DFT results

| formula | space group | system | theory | remark | result |
|---|---|---|---|---|---|
| ordered Cd0.5Hg0.25Zn0.25S | P1 | - | LAK | doubtful: it includes the strain energy of another functional's geometry | energy relative to the Pm order with 62% unlike pairs -2.552 meV/atom |
| Mo2Ru3 | P3m1 | under 12 GPa | DFT (PBEsol) | - | volume 13.6 Å³ per atom |